First-principles data

formula	space group	case	functional	result
Na2SnMoN4	I-4	-	HSE	calculated smallest valence-to-conduction band gap at the same k-point 2.893 eV; polycrystalline shear modulus in the Voigt-Reuss-Hill approximation 36.86 GPa; isotropic Young's modulus in the Voigt–Reuss–Hill (VRH) scheme 94.63 GPa; single-crystal elastic constant C11 123.0 GPa; single-crystal elastic constant C12 36.65 GPa; single-crystal elastic constant C13 60.79 GPa
Bi2WO6 (BWO)	Aea2, #41	ε_biax = -2% in the (100) plane	AM05	calculated smallest valence-to-conduction band gap at the same k-point 2.172 eV
C6N6O3	P21/c, #14	-	LDA	calculated smallest valence-to-conduction band gap at the same k-point 3.707 eV
LaScAl2O6	P-3m1, #164	+1% uniaxial deformation along [11-20]	HSE	calculated smallest valence-to-conduction band gap at the same k-point 5.298 eV; median optical transition energy E_med 10.90 eV